DFT results

According to PBE, TiV2NbO8 (Pm) (+6.75% shear strain between [010] and [100]) has a magnetization M of 0.2 Bohr magnetons per atom. At the PBEsol level, yttrium scandium indium nitride (Y2Sc2InN5) (No. 139) (-2.4% equibiaxial strain in (001)) shows a V/N of 12 Å3/atom. At the PBEsol+D3(BJ) level, HgBe3S2Se2 (No. 25) (+1% equibiaxial strain in (010)) shows an electron band mass of 0.22 m0. According to optB88-vdW, calcium palladium cobalt arsenide (CaPdCoAs2) (No. 115) (remark: doubtful: it includes the strain energy of another functional's geometry) has a ΔHf of -0.6 eV atom⁻¹. Experimentally, WO3 (P21/c) has an electron mass of 0.9 m_e (298 K, approximate value). According to PBE, ReO3-type tungsten(VI) oxide (remark: doubtful) has an electron band mass of 0.25 m0. At the r2SCAN level, B4AlNP4 (No. 160) shows a V/N of 12 Å3/atom. According to SevenNet-0 (machine-learned potential), Fe5CoPtMn intermetallic (No. 123) (remark: without LO-TO splitting) has a maximum zone-center phonon frequency (no LO-TO splitting) of 254 1/cm. At the PBE level, GeSc2Te4 (I-4m2) shows a lattice parameter a of 5.907 Å, a c lattice constant of 11.71 Å, a D_calc of 5.469 g/cm³ and an avg. NN distance rNN of 2.910 Å. According to BLYP, thallium copper zirconium nitride (TlCuZrN2) (No. 115) (using the TlCuTiN2 cell parameters) (remark: doubtful: the gap is so narrow that the bands may be crossed or inverted) has a calculated minimum direct energy gap of 0.134 eV. At the PBE+U level, Ca2CuVF10 (P-1) shows a lattice parameter a of 5.639 Å, a b lattice parameter of 5.650 Å and a c lattice constant of 8.173 Å. According to PBE, Fe2OF3 (No. 63) (+0.5% equibiaxial strain in (001)) (remark: not the ground state) has a largest atomic spin magnetic moment of 3.952 μB, a strain energy of 0.121 meV per atom and a mean in-plane stress (negative in compression) of 0.724 GPa. At the GFN1-xTB (tight binding) level, h-boron nitride (+0.75% equibiaxial strain in (0001)) shows a lowest zone-center optical phonon frequency (negative if imaginary) of 18.91 1/cm. At the PBE level, InNaO (P4/mmm) (+0.75% biaxial strain in the (001) plane) shows an electronic DOS in a window of about ±0.2 eV centered on the Fermi energy of 0.220 states/eV per atom, an average electron speed at the Fermi level of 5.233 10⁵ m/s, a strain energy of 0.240 meV per atom and a mean in-plane stress (negative in compression) of 0.532 GPa. At the rev-vdW-DF2 level, boron phosphide (No. 187) shows a lowest zone-center optical phonon frequency (negative if imaginary) of 41.20 1/cm. At the GFN1-xTB (tight binding) level, NbMoS4 (P-6m2) (+2% biaxial strain in the (0001) plane) shows a V/N of 18 Å3/atom. According to LDA, hexagonal lanthana (No. 164) (remark: doubtful) has an electron band mass of 1.30 m0. As measured, unstrained V2O3 (R-3c) has an ordered moment of 1.2 μB (for V). At the PBEsol level, corundum vanadium(III) oxide (-1.2% uniaxial deformation along [0001]) shows a largest atomic spin magnetic moment of 0.796 μB, a strain energy of 1.179 meV per atom and a uniaxial stress (tension positive) of -3.197 GPa. According to PBE, magnesium copper oxide (Mg2CuO3) (No. 71) (+0.8% uniaxial deformation along [010]) has a magnetization M of 0.2 Bohr magnetons per atom. According to PBEsol, titanium tungsten nitride (TiWN2) (No. 166) has a V/N of 10 Å3/atom. According to PET-OMat-S (machine-learned potential), rutile HfO2 (P42/mnm) (+3% biaxial strain in the (001) plane) has a lowest zone-center optical phonon frequency (negative if imaginary) of 97.53 1/cm. At the vdW-DF-C09 level, SbNbAs2Cl2 (No. 156) (using the SbNbP2Cl2 cell parameters) shows an electronic DOS in a window of about ±0.2 eV centered on the Fermi energy of 0.651 states/eV per atom. According to GLLB-SC, a sheet of W2MoS3Se3 (+3% biaxial strain in its plane) has a harmonic mean of the directional hole effective masses of 1.539 m0. According to PBE, strontium niobium tin oxide (Sr2NbSnO6) (No. 123) (6 GPa) has a V/N of 14 Å3/atom. At the r2SCAN level, BaNi2Si2O7 (Cmcm) shows a magnetization M of 0.0 Bohr magnetons per atom.